DFT results

| Formula | System | Method | Remark | Harmonic vibrational frequency [cm^-1] |
|---|---|---|---|---|
| α-cristobalite SiO2(101) with 4.9 single silanols per nm² | loss peak (mostly the bend of OH bonded to Hf and Si) in the infrared difference spectrum (after less before, reacting groups only, field normal to the surface, 20 cm-1 line width) of the step O-HfBr3* + NH3 → O-HfBr2(NH2)* + HBr (earlier: HfBr4 binds at O-H and loses Br as HBr), 1.6 nm² cell | r2SCAN+rVV10 | such values missed their lab check in r2SCAN+rVV10; the product may have lower forms | 1146 |